Simulation summary

According to HSE06, SrAgZn<sub>2</sub>Al [Imm2, no. 44] has a density of states within about 0.2 eV of the Fermi level of 0.431 states/eV per atom. According to GGA-PBEsol, InAlO<sub>3</sub> [P2<sub>1</sub>/m, no. 11] has a mean electron effective mass of 0.32 m_e.